Simulation summary

Formula	Method	Remark	Result
largely disordered Cu$_{3}$Sc/a-Al$_{2}$O$_{3}$ interface	r2SCAN meta-GGA	a learned potential made the glass; this method failed its lab check	effective metal work function 3.332 eV
hexagonal carbon(0001) grown on hafnium diselenide (0001)	r2SCAN+rVV10	-	shortest nearest-neighbor distance across the interface 3.48 Å; interface dipole Δ -0.79 eV